DFT results

We ran r2SCAN+rVV10 on melt-quenched amorphous Hf0.54Sc0.25La0.21O1.77 (remark: a learned potential made the glass) and found that its density ρ is 7.54 g/cc.